Calculations on Li<sub>6</sub>TaSe<sub>4</sub>Br<sub>3</sub> (space group R3) with r2SCAN yield a density of 3.67 g/cm³, an energy above competing phases of 6 meV/atom and a cohesive energy of 3.67 eV/atom.
With r2SCAN, we obtain for WMoTe<sub>4</sub> (space group Cm) a density of 8.00 g/cm³, an energy above competing phases of 19 meV/atom and a cohesive energy of 3.97 eV/atom.
With r2SCAN, we obtain for GeSeS (space group P-3m1) a density of 2.46 g/cm³. In the lab, GeSeS (β) shows a density of 3.6 g/cm³ (phase obtained by shock compression).
Calculations on NaCl-type terbium antimonide with r²SCAN+rVV10 yield a density of 7.88 g/cm³, an energy above competing phases of -282 meV/atom and a states at Fermi level of 0.12 per eV per atom.